Calculated properties

| compound | symmetry | system | experiment | functional | E_vac − EF [eV] |
|---|---|---|---|---|---|
| TaC | - | thin (001)-oriented layer, thickness ≈ 11 Å, Hf substituted for the outermost Ta | - | PBEsol | 3.20 |
| Ag | R-3m | (0001) surface, 14.2 Å film | Ag (phase not stated): work function 4.3 eV (average of many determinations) | PW91 | 4.40 |
| δ-HfN(0 0 1) surface | - | slab thickness = 13.5 Å | HfN (Fm-3m): work function 3.7 eV | PBE | 1.93 |
| Pd(0 0 1) surface | - | slab thickness = 9.8 Å | Pd (fcc, Fm-3m): work function 4.97 eV (photoelectric) | PBE | 5.08 |
| L12 AuPd3 | Pm-3m | (111) surface, 4.5 Å film | - | PBEsol | 5.44 |
| Ag2CuSn(0 1 0) surface | P2_1/m | slab thickness = 6.8 Å | - | PBEsol | 4.51 |
| BeHg2Zn(0 0 1) surface | P2_1 | slab thickness = 18.8 Å | - | PBEsol | 4.57 |
| AgCuNiSn(1 0 0) surface | Pmn2_1 | slab thickness = 4.3 Å | - | PBEsol | 4.44 |
| W2MoSi6 | C222 | (001) surface, 6.6 Å film | - | PBEsol | 4.35 |
| LiCdPtSn(1 1 0) surface | F-43m | slab thickness = 4.6 Å | - | r2SCAN | 4.14 |
| WMo2(0 0 1) surface | Fmmm | slab thickness = 6.7 Å | - | PBEsol | 4.78 |
| InCu3O2(0001) surface | R-3m | slab thickness = 16.2 Å | - | PBEsol+D3(BJ) | 4.62 |
| Y2Sc2Si3(11-20) surface | P-6m2 | slab thickness = 7.1 Å | - | r2SCAN | 3.71 |
| ordered NiGe0.5Si0.5(0 1 0) surface | Pmn2_1 | slab thickness = 5.3 Å | - | PBE | 4.67 |
| W3Ge2Si4(0 1 0) surface | Fmm2 | slab thickness = 20.6 Å | - | PBEsol | 4.39 |
| bct Sn(1 1 0) surface | I4/mmm | slab thickness = 10.0 Å | Sn (phase not stated): work function 4.42 eV (relatively uncertain value, contact potential difference) | PBEsol | 4.18 |
| RuCoNiAl | F-43m | (110) surface, 4.1 Å film | - | PBEsol | 4.72 |
| Co3Pd | Imm2 | (100) surface, 6.4 Å film | - | PBE | 4.12 |
| iridarsenite (IrAs2) | P21/c | (001) surface, 11.4 Å film | - | PBE | 4.70 |
| SrCu2Sb2(1 0 0) surface | P4/nmm | slab thickness = 4.5 Å | - | r2SCAN | 3.97 |
| HfPdSi(0 1 0) surface | Pnma | slab thickness = 7.8 Å | - | PBE | 4.33 |
| Mg4Ni3 | C2/m | (001) surface, 16.0 Å film | - | PBEsol | 3.91 |
| CoNiSi4(1 0 1) surface | P4/mmm | slab thickness = 12.4 Å | - | PW91 | 4.95 |
| ordered Ga0.4Al0.6(0 1 0) surface | Immm | slab thickness = 4.1 Å | - | rSCAN | 4.50 |